Simulation summary

At the r²SCAN+rVV10//rev-vdW-DF2 level, Mo((CH3)3CN)2(N(CH3)2)(NH2) adsorbed on Mo/N-terminated β-Mo2N(001) (remark: the same calculation in rev-vdW-DF2 missed its lab check) shows a ΔE_form (ref. Mo(s), CH4(g), NH3(g), H2(g)) of 3.02 eV. At the HSE06 hybrid DFT level, a regular Si-Si bond near the interface of SiO2 on Si(001) under 1.5% biaxial tension (site bonded to 1 O + 3 Si, 1.5 Å into Si from interface 1) (remark: one site in one model; one charge is only metastable; this method missed its lab check) shows a defect level (+2/0) above EV of silicon of -0.91 eV, a thermodynamic transition level (+2/0), energy below the conduction band minimum of Si of 1.79 eV, a (+2/0) charge transition level above the a-SiO2 VBM of 2.60 eV and a thermodynamic transition level (+2/0), energy below the conduction band minimum of amorphous SiO2 of 4.87 eV. According to HSE06 on r²SCAN geometries, an O atom (bonded to 3 Ga at 1.84 to 1.93 Å) in amorphous InGaZnO4 of low density (5.24 g/cm³) (defect-free, quenched sample 3) (remark: such values missed their lab check; a learned potential made the glass) has an oxygen-17 quadrupolar coupling C_Q of 6.05 MHz. According to ωB97M-V//ωB97X-D3(BJ), the gas-phase dissociative electron attachment e⁻ + InMe(SiMe3) → In(SiMe3)⁻ + CH3 (remark: not checked against measurements) has a 0 K thermochemical threshold energy of 0.87 eV.